Computed values

formula & case & functional & remark & segregation energy of indium relative to the middle of the film, negative if favourable [eV per In] \\
\hline
slab model of the orthorhombic Pca21 HfO2 (100) surface (free-standing, 6 cation layers) & indium substituted for hafnium in the second cation layer, 2 In and 1 oxygen vacancy per 51 Å² (1×2) cell, bare surfaces, polar axis along c & r²SCAN+rVV10 & this method missed its lab check; the doped film is only metastable with the dopants in the middle; includes a rearrangement of a face with the dopants in the middle & -0.167 \\